Computed values

DD-PBE0 on HSE06 geometries gives a nearest-neighbor Si_{B}–V_{N} pair in h-boron nitride in P6₃/mmc (at the measured lattice, charge +1, spin 1/2, about C2 symmetry, nucleus: B with 2 N at 1.41 to 1.42 Å, with the most spin, mean of 2 alike) an isotropic hyperfine parameter a for ¹¹B of 183 MHz, a dipolar hyperfine coupling T of ¹¹B (A∥ = a_iso + 2T) of 18.9 MHz and a spin density integrated over the atom's Voronoi cell of 0.303 electrons.